| compound | system | theory | remark | result |
|---|---|---|---|---|
| MeOH adsorbed on fluorinated anatase TiO2(001), with 4.7 terminal F per nm² | intact molecule, surface coverage 0.78 nm^-2 | HSE06-D3//r²SCAN+rVV10 | not checked against measurements; the real surface's reconstruction is left out | adsorption energy E_ads (negative = exothermic) -1.04 eV |
| Hf(NMe2)4 adsorbed on Ge(111), with one H on each top Ge atom | coverage 0.80 per nm², intact | ωB97M-V//r²SCAN+rVV10 | not checked against measurements | adsorption energy E_ads (negative = exothermic) -0.73 eV |
| acetic acid molecule adsorbed on the bare (110) surface of GaP | intact molecule, surface coverage 0.80 nm^-2 | r²SCAN+rVV10 | this method missed its lab check | adsorption energy E_ads (negative = exothermic) -1.20 eV |
| atomic F adsorbed on Ru/Si-terminated CsCl-type RuSi(110) precovered with 12.3 F per nm² | surface cell area 0.97 nm² | RPBE//rev-vdW-DF2 | the same calculation in rev-vdW-DF2 missed its lab check on clean surfaces; the surface itself rearranges; the layer rearranges into a lower form than its reference; the layer has a lower arrangement that the search missed; may include a further rebuilding of the surface | E_ads (negative if bound) -3.56 eV |
| IrF6 adsorbed on Ir(111) with a precoverage of 5.8 CO nm⁻² | surface cell area 1.03 nm² | RPBE//rev-vdW-DF2 | the same calculation in rev-vdW-DF2 missed its lab check on clean surfaces | E_ads (negative if bound) -0.24 eV |
| I adatom on the Al-terminated (100) surface of NiAl | - | r²SCAN+rVV10//rev-vdW-DF2 | the same calculation in rev-vdW-DF2 missed its lab check | E_ads (negative if bound) -3.47 eV; energy of formation from HI(g) and H2(g) -2.38 eV |
| RuF5 adsorbed on Ru(0001) with a precoverage of 4.9 C2H5 nm⁻² | surface cell area 1.02 nm² | optB88-vdW//rev-vdW-DF2 | the same calculation in rev-vdW-DF2 missed its lab check on clean surfaces; the layer rearranges into a higher form than its reference, and a lower one may exist; the layer has a lower arrangement that the search missed; the search may have missed a lower arrangement of the layer | E_ads (negative if bound) -4.62 eV; ΔE_ads relative to the clean surface (positive = weaker adsorption) -0.11 eV |
| MoO2(acac)2 adsorbed on Mo(321) precovered with 5.4 CH3 per nm² | 1.67 nm² cell, acac: acetylacetonate | RPBE//rev-vdW-DF2 | the same calculation in rev-vdW-DF2 missed its lab check on clean surfaces; the layer rearranges into a higher form than its reference, and a lower one may exist; the search may have missed a lower arrangement of the layer | E_ads (negative if bound) -0.05 eV |
| SiBr3I adsorbed on Si-terminated Mo5Si3(110) | - | rev-vdW-DF2 | this method missed its lab check | E_ads (negative if bound) -0.79 eV; reaction energy of formation from gaseous HBr, SiH4, HI and H2 -3.69 eV |
| N2 adsorbed on the clean β-Si3N4(0001) surface | intact molecule, surface coverage 0.67 nm^-2 | r²SCAN+rVV10 | not checked against measurements; the surface is metastable, as it has a lower form | adsorption energy E_ads (negative = exothermic) -0.62 eV |
| Al(CH3)Cl2 on Al/Co-terminated CoAl(110) at an initial Al adatom coverage of 13.2 × 10¹⁴ cm⁻² | surface cell area 0.91 nm² | r²SCAN+rVV10//rev-vdW-DF2 | the same calculation in rev-vdW-DF2 missed its lab check on clean surfaces; a bond is so stretched that an adsorbate may be little more than its pieces; the slab's lower magnetic state isn't used | E_ads (negative if bound) -2.23 eV |
| HMe-amd adsorbed on Al-terminated Ni2Al3(10-11) | HMe-amd: N,N'-dimethylacetamidine | r²SCAN+rVV10//rev-vdW-DF2 | the same calculation in rev-vdW-DF2 missed its lab check | E_ads (negative if bound) -2.79 eV; formation energy E_f with respect to gaseous CH4, NH3 and H2 2.36 eV |
| SiCl4 adsorbed on Ni-terminated δ-Ni2Si(100) (axes b < a < c) precovered with 22.9 Ni per nm² | surface cell area 1.05 nm² | rev-vdW-DF2 | this method missed its lab check on clean surfaces | E_ads (negative if bound) -0.91 eV; ΔE_ads relative to the clean surface (positive = weaker adsorption) 0.03 eV |
| RuCp2 adsorbed on GaN(0001), with H on three in four of the top Ga atoms | intact molecule, surface coverage 0.95 nm^-2 | ωB97M-V//r²SCAN+rVV10 | not checked against measurements; the slab has an unscreened polarization field; a bond of the surface opens | adsorption energy E_ads (negative = exothermic) -0.92 eV |
| α-cristobalite SiO2(101) with 4.9 F per nm² and adsorbed N2 | intact molecule, surface coverage 0.61 nm^-2 | r²SCAN+rVV10 | not checked against measurements | adsorption energy E_ads (negative = exothermic) -0.14 eV |
| Ni(iPr-amd)2 adsorbed on Ni/Si-terminated NiSi(111) precovered with 3.9 I per nm² | 1.54 nm² cell, iPr-amd: N,N'-diisopropylacetamidinate | optB88-vdW//rev-vdW-DF2 | the same calculation in rev-vdW-DF2 missed its lab check on clean surfaces | E_ads (negative if bound) -1.80 eV |
| atomic F on tetragonal-phase WSi2(112), Si termination, precovered by 16.9 F per nm² | surface cell area 1.24 nm² | RPBE//rev-vdW-DF2 | the same calculation in rev-vdW-DF2 missed its lab check on clean surfaces; the surface itself rearranges; the layer rearranges into a lower form than its reference; the layer has a lower arrangement that the search missed; may include a further rebuilding of the surface | E_ads (negative if bound) -3.78 eV; ΔE_ads relative to the clean surface (positive = weaker adsorption) 1.48 eV |
| HCN/D0_23-ZrAl3(110) (Al-terminated) | - | rev-vdW-DF2 | this method missed its lab check | E_ads (negative if bound) -1.88 eV; formation energy E_f with respect to gaseous CH4, NH3 and H2 1.34 eV |
| N(ads) on bare Au(111), atomic adsorption | adsorbate surface density 0.86 × 10¹⁸ m⁻² | rev-vdW-DF2 | the same calculation in r2SCAN+rVV10 missed its lab check; the real surface's reconstruction is left out | adsorption energy E_ads (negative = exothermic) -2.78 eV; E_ad referenced to 0.5 N2 2.38 eV |
| Ru(Me-amd)2(CO)2 adsorbed on Al-terminated RuAl(100) precovered with 22.3 Ru per nm² | 1.61 nm² cell, Me-amd: N,N'-dimethylacetamidinate | optB88-vdW//rev-vdW-DF2 | the same calculation in rev-vdW-DF2 missed its lab check on clean surfaces; an adsorbed state may be short-lived; the search may have missed a lower arrangement of the layer | E_ads (negative if bound) -6.54 eV |
| SiF4 on wurtzite ZnO(0001) hydroxylated with 5.6 bridging OH per square nanometre | intact molecule, surface coverage 0.92 nm^-2 | r²SCAN+rVV10 | not checked against measurements; the slab has an unscreened polarization field; a bond of the surface opens | adsorption energy E_ads (negative = exothermic) -1.90 eV |
| CH3 adsorbed on Si-terminated MnP-type RhSi(011) (axes b < a < c) precovered with 8.8 CH3 per nm² | surface cell area 1.58 nm² | RPBE//rev-vdW-DF2 | the same calculation in rev-vdW-DF2 missed its lab check on clean surfaces; the layer rearranges into a lower form than its reference; the search may have missed a lower arrangement of the layer | E_ads (negative if bound) -0.43 eV; ΔE_ads relative to the clean surface (positive = weaker adsorption) 1.82 eV |
| HCl adsorbed on the Cl-precovered (6.9 nm⁻²), Al/Rh-terminated RhAl(110) surface | surface cell area 1.01 nm² | optB88-vdW//rev-vdW-DF2 | the same calculation in rev-vdW-DF2 missed its lab check on clean surfaces; an adsorbed state may be short-lived | E_ads (negative if bound) -0.41 eV |
| EtSH adsorbed on Si(100)-(2×1), with one Br on each dimer atom | coverage 0.85 per nm², intact | rev-vdW-DF2//r²SCAN+rVV10 | not checked against measurements | adsorption energy E_ads (negative = exothermic) -0.27 eV |